MgZrO3 in No. 161 was studied in r2SCAN, where its lattice thermal conductivity in its best direction at 600 K by the Boltzmann equation in r2SCAN equals 5.23 W/(m K).
Within r2SCAN, Y4Al4O11 in No. 1 is found to have a lattice thermal conductivity in its best direction at 600 K by the Boltzmann equation in r2SCAN of 5.25 W/(m K).
Within r2SCAN, MgAl10O16 in No. 160 is found to have a lattice thermal conductivity in its best direction at 600 K by the Boltzmann equation in r2SCAN of 11.80 W/(m K).
Within r²SCAN+rVV10, defect chalcopyrite ZnGa2Te4 (temperature: 600) is found to have a lattice thermal conductivity in its best direction at 600 K by the Boltzmann equation in r2SCAN of 2.81 W/(m K), a mean lattice thermal conductivity with one isotope of each element at 600 K by the Boltzmann equation in r2SCAN of 2.66 W/(m K), a share of the heat-carrying phonons' scattering that is by four-phonon collisions at 600 K by the Boltzmann equation in r2SCAN of 14.5 %, a free path beyond which half of the heat is carried at 600 K by the Boltzmann equation in r2SCAN of 43.0 nm, a lattice thermal conductivity along a at 600 K by the Boltzmann equation in r2SCAN of 2.55 W/(m K) and a lattice thermal conductivity along b at 600 K by the Boltzmann equation in r2SCAN of 2.55 W/(m K).
Within r2SCAN, Y3ScO6 in No. 206 (temperature: 600) is found to have a lattice thermal conductivity in its best direction at 600 K by the Boltzmann equation in r2SCAN of 4.49 W/(m K), a mean lattice thermal conductivity with one isotope of each element at 600 K by the Boltzmann equation in r2SCAN of 4.50 W/(m K), a share of the heat-carrying phonons' scattering that is by four-phonon collisions at 600 K by the Boltzmann equation in r2SCAN of 3.9 %, a free path beyond which half of the heat is carried at 600 K by the Boltzmann equation in r2SCAN of 30.7 nm, a lattice thermal conductivity along a at 600 K by the Boltzmann equation in r2SCAN of 4.49 W/(m K) and a lattice thermal conductivity along b at 600 K by the Boltzmann equation in r2SCAN of 4.49 W/(m K).
Ca6ZrO8 in No. 225 was studied in r2SCAN, where its lattice thermal conductivity in its best direction at 600 K by the Boltzmann equation in r2SCAN equals 3.75 W/(m K).
Within r2SCAN, ilmenite-type MgGeO3 in R-3 (temperature: 600) is found to have a lattice thermal conductivity in its best direction at 600 K by the Boltzmann equation in r2SCAN of 8.27 W/(m K), a mean lattice thermal conductivity with one isotope of each element at 600 K by the Boltzmann equation in r2SCAN of 7.81 W/(m K), a share of the heat-carrying phonons' scattering that is by four-phonon collisions at 600 K by the Boltzmann equation in r2SCAN of 6.2 %, a free path beyond which half of the heat is carried at 600 K by the Boltzmann equation in r2SCAN of 23.9 nm, a lattice thermal conductivity along a at 600 K by the Boltzmann equation in r2SCAN of 8.27 W/(m K) and a lattice thermal conductivity along b at 600 K by the Boltzmann equation in r2SCAN of 8.27 W/(m K).
SrSm2O4 in Fd-3m was studied in r2SCAN, where its lattice thermal conductivity in its best direction at 600 K by the Boltzmann equation in r2SCAN equals 5.58 W/(m K).
Within r2SCAN, CaTm2O4 in No. 227 is found to have a lattice thermal conductivity in its best direction at 600 K by the Boltzmann equation in r2SCAN of 7.19 W/(m K).
Y4Zr3O12 in No. 2 was studied in r2SCAN, where its lattice thermal conductivity in its best direction at 600 K by the Boltzmann equation in r2SCAN equals 3.95 W/(m K).